DFT results

Formula	Symmetry	Functional	Remark	Formation enthalpy [eV atom⁻¹]
Hg6PbCdSe8	No. 6	GGA-PBEsol	-	-0.23
Ni2Pt3Co2	No. 160	r²SCAN	doubtful: it includes the strain energy of another functional's geometry	0.00